DFT results

Crystal & Symmetry & Case & Functional & Remark & ΔE relative to the Cm ordered structure (61% unlike pairs) [meV/atom] \\
\hline
ordered AlAs$_{0.5}$Sb$_{0.5}$ & Cm & Cm configuration, 44% heteroatomic pairs & PBE+D3 & doubtful: it includes the strain energy of another functional's geometry & 9.900 \\